Calculated properties

formula, symmetry, case, functional, remark, result
Sc2Zn, I4/mmm, -, TM, -, density of states within about 0.2 eV of the Fermi level 1.265 states/eV per atom; mean Fermi velocity 1.969 10⁵ m/s
HfAgZn, P4/nmm, "(100) surface, 7.8 Å film", GGA-PBEsol, -, density of states within about 0.2 eV of the Fermi level 0.839 states/eV per atom
Ir5TiSc4, "P4/mmm, no. 123", "(110) slab, d_slab = 8.7 Å", r²SCAN+D3(BJ), -, density of states within about 0.2 eV of the Fermi level 0.638 states/eV per atom
Ti3Ir, Immm, -, HSE03, -, density of states within about 0.2 eV of the Fermi level 0.850 states/eV per atom; mean Fermi velocity 3.272 10⁵ m/s
HfRhNiSn, F-43m, "(110) surface, 4.5 Å film", HSE, -, density of states within about 0.2 eV of the Fermi level 0.616 states/eV per atom
CoIr8, "I4/mmm, no. 139", "(100) slab, d_slab = 12.1 Å", GGA-PBEsol, -, density of states within about 0.2 eV of the Fermi level 1.320 states/eV per atom; spin polarisation near the Fermi level -5.25 %; largest spin moment on one atom 1.106 μB
Nb2HfN, "P4/nmm, no. 129", "(100) slab, d_slab = 8.1 Å", GGA-PBEsol, -, density of states within about 0.2 eV of the Fermi level 0.838 states/eV per atom
Pt2Mo, "Immm, no. 71", "(100) slab, d_slab = 5.5 Å", r²SCAN, -, density of states within about 0.2 eV of the Fermi level 0.458 states/eV per atom
SnInSb, "P3m1, no. 156", "(11-20) slab, d_slab = 6.4 Å", HISS+SOC, -, density of states within about 0.2 eV of the Fermi level 0.164 states/eV per atom
PtLaGe2, "Cmcm, no. 63", "(001) slab, d_slab = 11.0 Å", rev-vdW-DF2, -, density of states within about 0.2 eV of the Fermi level 0.549 states/eV per atom
Y3Sb2Te, "P-3m1, no. 164", -, GGA-PBEsol, -, density of states within about 0.2 eV of the Fermi level 0.306 states/eV per atom; shear modulus (Hill average) 38.20 GPa; Young's modulus (Hill average) 95.94 GPa; elastic constant C11 114.4 GPa; elastic constant C12 33.46 GPa; elastic constant C13 49.44 GPa
Sr2Cu, I4/mcm, "(101) surface, 10.3 Å film", r²SCAN+D4+SOC, -, density of states within about 0.2 eV of the Fermi level 0.826 states/eV per atom
Ti4AgAl5, P4/mmm, "(110) surface, 4.0 Å film", HSE, -, density of states within about 0.2 eV of the Fermi level 0.786 states/eV per atom
Rh3Pd, P4/mmm, "(110) surface, 7.6 Å film", r²SCAN+SOC, doubtful, density of states within about 0.2 eV of the Fermi level 1.779 states/eV per atom
InAuAg2, "P3m1, no. 156", "(11-20) slab, d_slab = 9.0 Å", r²SCAN, doubtful, density of states within about 0.2 eV of the Fermi level 0.301 states/eV per atom
TiHfS2Se2, "P2/m, no. 10", "nanosheet, layer number N = 1", LDA, -, density of states within about 0.2 eV of the Fermi level 0.146 states/eV per atom
In3CuRh2La3, "P-62m, no. 189", -, GGA-PBEsol, -, density of states within about 0.2 eV of the Fermi level 0.711 states/eV per atom; shear modulus (Hill average) 36.09 GPa; Young's modulus (Hill average) 95.28 GPa; elastic constant C11 126.2 GPa; elastic constant C12 62.18 GPa; elastic constant C13 71.22 GPa
Zr4CoPt, I422, "(100) surface, 9.7 Å film", r²SCAN, -, density of states within about 0.2 eV of the Fermi level 1.101 states/eV per atom
MnGe2, "I4/mcm, no. 140", "(100) slab, d_slab = 11.7 Å", r²SCAN, -, density of states within about 0.2 eV of the Fermi level 0.466 states/eV per atom; spin polarisation near the Fermi level -18.49 %; largest spin moment on one atom 3.649 μB
ScRh4, I4/m, "(110) surface, 8.6 Å film", GGA-PBEsol, -, density of states within about 0.2 eV of the Fermi level 1.563 states/eV per atom
LaPdMnGe2, I-4m2, "(100) surface, 6.4 Å film", r²SCAN, -, density of states within about 0.2 eV of the Fermi level 0.468 states/eV per atom; spin polarisation near the Fermi level 26.22 %; largest spin moment on one atom 3.895 μB
AlZnPdTi, "F-43m, no. 216", -, optB86b-vdW, -, density of states within about 0.2 eV of the Fermi level 0.530 states/eV per atom; mean Fermi velocity 3.871 10⁵ m/s
GaPd2Pt3, "C2/m, no. 12", "(010) slab, d_slab = 4.2 Å", r²SCAN, -, density of states within about 0.2 eV of the Fermi level 1.536 states/eV per atom
Au4HfSc, "C2/m, no. 12", "(010) slab, d_slab = 5.3 Å", r²SCAN+SOC, -, density of states within about 0.2 eV of the Fermi level 0.686 states/eV per atom